- the reaction MoO2* → MoO* + O* on Mo(111): rev-vdW-DF2 d(Mo–O) at the transition state for the bond being cleaved 2.90 Å, modulus of the imaginary harmonic frequency of the transition structure on a rigid slab 84 cm⁻¹, net Bader charge of the adsorbate at the transition state -1.56 e, zero-point energy contribution to the forward activation barrier -0.03 eV